Computed values

a-InGaZnO4 model prepared by cooling at 3 K/ps, O atom (bonded to 1 In, 2 Ga and 1 Zn; 2.69 Å from the defect) at an O vacancy holding one H (charge +1; as H on metal; the missing O was bonded to 1 In, 1 Ga and 1 Zn; nearest metals In at 1.7 Å, Ga at 2.1 Å, Zn at 2.2 Å, Zn at 2.8 Å and Ga at 3.0 Å) by DFT (r2SCAN) (remark: such values missed their lab check; a learned potential made the glass) → NQCC C_Q for ¹⁷O -4.53 MHz, asymmetry parameter η of the electric field gradient tensor 0.17